Simulation summary

Y2PtSi (Amm2) | PBEsol | theoretical band gap: 0.00 eV
Mg2Cd2TeS3 (Cm) | HSE06 | theoretical band gap: 1.84 eV
CsLi2LaI6 (R3) | HSE06 | theoretical band gap: 4.28 eV
Zr3VIn2C2 (P3m1) | TM | theoretical band gap: 0.00 eV